* Ca4ZnTe4S (space group Immm): MS1 calculated smallest direct gap 1.596 eV